Computed values

crystal  symmetry  case  method  result
Cd2Pb4Se3Te3  Cm  substitutional In impurity at the Pb site (site 2 of 4), 1 out of 12  r2SCAN  theoretical occupied-unoccupied gap 0.000 eV
Ta5Ti3C8  C222  neutral Ti vacancy (site 2 of 2), 32-atom cell  r2SCAN  mean density of states in a window of roughly ±0.4 eV centred on E_F 0.237 states/eV per atom